DFT results

the reaction Co(CH3CH(CH2)NC(CH3)NCH(CH3)CH3)(iPr-amd)* → Co(iPr-amd)* + CH3CH(CH2)NC(CH3)NCH(CH3)CH3* on Al/Co-terminated CoAl(110), iPr-amd: N,N'-diisopropylacetamidinate
functional: harmonic transition-state theory on optB88-vdW//rev-vdW-DF2
remark: the same calculation in rev-vdW-DF2 missed its lab check on barriers; the program warned about an electronic state
base-10 logarithm of the forward reaction rate constant in s⁻¹ at 200 °C: 1.8
base-10 logarithm of the forward reaction rate constant in s⁻¹ at 300 °C: 3.7
base-10 logarithm of the forward reaction rate constant in s⁻¹ at 400 °C: 5.0
base-10 logarithm of the per-site reverse rate constant in s⁻¹ at 300 °C and unit coverages: -3.4

one Pt atom on free-standing monolayer 1H-WSe2 with a vacancy of one W and all its six Se neighbours, where it lands
functional: r2SCAN+rVV10
atoms-in-molecules (AIM) charge on Pt: -0.82 e
Hirshfeld spin population of Pt, N↑ − N↓: 0.00 μ_B
M_tot: 0 μ_B
minimum Pt–W distance: 2.52 Å

otherwise clean Si(001)-2×1, reaction SiHCl2* → SiCl2* + H* (decomposition of an adsorbed fragment; the group's H moves to a surface Si atom that is three or more bonds from its site, and its Si atom bonds to a surface Si atom that is two bonds from its site) at the two atoms of one dimer (Si-SiHCl2 and Si-H), 2.36 nm² cell
functional: HSE06-D3(BJ)//r2SCAN+rVV10
remark: r2SCAN+rVV10 missed its lab check on barriers; a lower path may exist
activation energy from the start of the reaction path: 1.58 eV
reverse activation barrier E_a(rev): 2.46 eV
overall reaction barrier, maximum energy rise from any state to a subsequent state: 1.58 eV

an adlayer of atomic Cl on Ni(111), 0.85 nm² cell
functional: optB88-vdW//rev-vdW-DF2
remark: not checked against measurements
mean energy of formation per adsorbate from Cl2(g) at 9.4 per nm²: -1.83 eV
mean energy of formation per adsorbate from Cl2(g) at 10.6 per nm²: -1.67 eV
mean energy of formation per adsorbate from Cl2(g) at 13.0 per nm²: -1.11 eV